Calculated properties

monoclinic La₂SiO₅ (P2₁/c, no. 14) by r2SCAN => lattice thermal conductivity along a at 300 K by the Boltzmann equation in r2SCAN 3.03 W/(m K), lattice thermal conductivity along b at 300 K by the Boltzmann equation in r2SCAN 2.63 W/(m K), lattice thermal conductivity along c at 300 K by the Boltzmann equation in r2SCAN 3.47 W/(m K), free path beyond which half of the heat is carried at 300 K by the Boltzmann equation in r2SCAN 32.7 nm, mean lattice thermal conductivity with one isotope of each element at 300 K by the Boltzmann equation in r2SCAN 3.10 W/(m K), share of the heat-carrying phonons' scattering that is by four-phonon collisions at 300 K by the Boltzmann equation in r2SCAN 4.9 %
Ti2SnC MAX phase (P63/mmc) by r2SCAN, from the optical spectrum => plasma energy of the free electrons 4.63 eV
monoclinic Zn₂V₂O₇ (C2/c, no. 15), temperature: 300 by Boltzmann equation in PET-OMat, on a structure that the potential relaxed and DFT didn't => share of the lattice thermal conductivity that is tunnelling between modes at 300 K by the Boltzmann equation in a learned potential 17.89 %, share of the heat-carrying phonons' scattering that is by four-phonon collisions at 300 K by the Boltzmann equation in a learned potential 15.8 %, free path beyond which half of the heat is carried at 300 K by the Boltzmann equation in a learned potential 20.5 nm, lattice thermal conductivity along a at 300 K by the Boltzmann equation in a learned potential 2.81 W/(m K), lattice thermal conductivity along b at 300 K by the Boltzmann equation in a learned potential 2.57 W/(m K), lattice thermal conductivity along c at 300 K by the Boltzmann equation in a learned potential 2.68 W/(m K)
ZrGeO4 (I41/a) by r2SCAN => lattice thermal conductivity in its best direction at 300 K by the Boltzmann equation in r2SCAN 15.13 W/(m K)
rhombohedral TbBr (R-3m, no. 166) by r2SCAN+D4 => bulk modulus 25 GPa
La2InTe (Cmcm) by r2SCAN => density 6.38 g/cm³, energy above competing phases 6 meV/atom, cohesive energy 4.39 eV/atom, states at Fermi level 0.62 per eV per atom
orthorhombic Y₂ZrO₅ (Pnma, no. 62) by r2SCAN => density 5.08 g/cm³, energy above competing phases 77 meV/atom, cohesive energy 7.29 eV/atom
monoclinic Ba₂GeP₂ (P2₁/c, no. 14) by strained cells' levels (r2SCAN, without spin-orbit coupling) => electrons' deformation potential 2.5 eV
orthorhombic CuGa₃P₂Se₂ (Fmm2, no. 42) by DD-r2SCANH with spin-orbit coupling => theoretical band gap 1.25 eV
monoclinic Cd₂Si₂As₃P(101) slab (C2, no. 5) by r2SCAN => ionization potential 5.39 eV
tetragonal Fe₆CoSi (P4/mmm, no. 123) by r2SCAN, with independent particles => film's extinction coefficient k at 365 nm 2.90, film's refractive index n at 365 nm 2.38
orthorhombic Cs₂ZnI₄ (Pnma, no. 62) by HSE06 => theoretical least direct gap 4.34 eV, theoretical band gap with spin-orbit coupling 4.07 eV